crystal; method; remark; density [g/cm³]; tensile modulus [GPa]; mean coordination of the cations; mean bond length [angstrom]; energy of formation [eV atom⁻¹]
a-BSiAlON (15.7 at.% B, 15.2 at.% Si, 10.3 at.% Al, 37.6 at.% O and 21.2 at.% N); r²SCAN+rVV10; a learned potential made the glass; 2.534; 108.776; 3.685; 1.643; -2.127